First-principles data

## cubic Li₃Cd (Pm-3m, no. 221)
r²SCAN results
intermediate-to-maximum principal plasma frequency ratio: 1
fraction of incident solar radiation absorbed by a flat surface: 10 %
visible light transmission (VLT) at 10 nm film thickness: 50 %
localized surface plasmon resonance quality factor −ε_1/ε_2 at 633 nm: 4.19
reflectivity at 633 nm: 90 %
reflectance contrast between polarisations at 633 nm: 0 points

## trigonal Ca₃Ta₂N₄ (P-3m1, no. 164)
r²SCAN results
intermediate-to-maximum principal plasma frequency ratio: 1
fraction of incident solar radiation absorbed by a flat surface: 48 %
visible light transmission (VLT) at 10 nm film thickness: 47 %
localized surface plasmon resonance quality factor −ε_1/ε_2 at 633 nm: 0.00
reflectivity at 633 nm: 44 %
reflectance contrast between polarisations at 633 nm: 3 points